At the r2SCAN level, substitutional Cs on the Ba site in Ga4AgAu3Ba2 (space group No. 21) (site fraction 1/6) shows a D(E) averaged from about 0.4 eV below to about 0.4 eV above EF of 0.485 states/eV per atom.

According to PBEsol, substitutional Bi on the Ge site (next to 10 Mo) in Mo5Ge3 (space group No. 15) (site fraction 1/12) has a D(E) averaged from about 0.4 eV below to about 0.4 eV above EF of 0.730 states/eV per atom.

According to r2SCAN, Al2Mo3C (space group No. 213) has a D(E) averaged from about 0.4 eV below to about 0.4 eV above EF of 0.617 states/eV per atom.

At the PBEsol level, a neutral V vacancy (next to 5 C and 1 N) in Ti4V2C3N3 (space group P4mm) (48-atom cell) shows a D(E) averaged from about 0.4 eV below to about 0.4 eV above EF of 0.390 states/eV per atom.